DFT results

the reaction cyclo[C(CC)CCHCCHCH]* → cyclo[C(CC)CCCCHCH]* + H* on Ru(10-11); harmonic transition-state theory on r2SCAN+rVV10//rev-vdW-DF2 (remark: the same calculation in rev-vdW-DF2 missed its lab check on barriers); log10 of the forward rate coefficient in s⁻¹ at 200 °C: 3.7; log10 of the forward rate coefficient in s⁻¹ at 300 °C: 5.4; log10 of the forward rate coefficient in s⁻¹ at 400 °C: 6.6; log10 of the reverse rate constant in s⁻¹ at 300 °C, per site at unit coverages: 6.2
BH decomposition (BH* → B* + H*) over O-modified Mo(110) with 8.0 O adatoms per nm², 1.12 nm² cell; harmonic transition-state theory on optB88-vdW//rev-vdW-DF2 (remark: the same calculation in rev-vdW-DF2 missed its lab check on clean surfaces' barriers; the barrier may be too high, as the path starts above the reactants' lowest state); log10 of the forward rate coefficient in s⁻¹ at 200 °C: 6.3; log10 of the forward rate coefficient in s⁻¹ at 300 °C: 7.5; log10 of the forward rate coefficient in s⁻¹ at 400 °C: 8.2; log10 of the reverse rate constant in s⁻¹ at 300 °C, per site at unit coverages: 9.3